Computed values

Crystal & Case & Theory & Remark & Result \\
\hline
alpha-cristobalite SiO$_{2}$ (101) surface carrying 4.9 × 10¹⁴ single silanols/cm² & band of the O-H stretch of OH bonded to Ru and Si (one mode per cell) at the reacting site before the step O-Ru(C5H5)* + HCOOH → O-Ru(O2CH)* + CpH (earlier: RuCp2 binds at O-H and loses Cp as CpH), 1.6 nm² per periodic cell & GGA-PBEsol & not checked against measurements; rough, from few k-points & in-plane IR intensity per cell (x + y) 73 km/mol \\
otherwise H-covered Si(001)-2×1 & band of the bend of GeH bonded to Ge and two Si (2 modes per cell) at the reacting site after the step Ge2H6(g) → Ge2H5* + H* (at the two atoms of one dimer (bare Ge and bare Ge)), 2.4 nm² cell & r2SCAN+rVV10 & not checked against measurements; the product may have lower forms & out-of-plane IR intensity per cell 0.9 km/mol \\
(0001)-oriented β-Si$_{3}$N$_{4}$ with 6.0 NH$_{2}$ and 6.0 NH surface species per nm² & band of the Si-N stretch of NH2 bonded to Si (3 modes per cell) at the reacting site before the step N-H* + Hf(OMe)4 → N-Hf(OMe)3* + MeOH, 1.5 nm² per periodic cell & GGA-PBEsol & not checked against measurements & out-of-plane IR intensity per cell 50 km/mol \\